{"compound": "dehydrated amorphous SiO2 with strained, exposed Si sites and 1.4 free OH/nm²", "system": "C atom (bonded to N and 2 C; C-N 1.38 Å, C-C 1.40 Å) of intact adsorbed benzotriazole, surface coverage 0.69 nm⁻²", "method": "r²SCAN ΔSCF on r²SCAN+rVV10 geometries", "remark": "its lab check passed, but had no case like this; one small patch, and a learned potential made the glass; the surface is metastable, as it has a lower form", "core-level C 1s binding energy (from the vacuum level of the adsorbate-free surface, calibrated to one measured line) [eV]": 292.69}